At the at 532 nm, r2SCAN carried to HSE06's gap by Miller's rule level, argyrodite Li₆O₅PBr shows a d for like polarisations at 532 nm in the best direction of 0.16 pm/V, a powder's d at 532 nm of 0.12 pm/V, a phase-matched d²/n³ at 532 nm of 0.00 pm²/V² and a largest phase-matched effective d at 532 nm of 0.00 pm/V.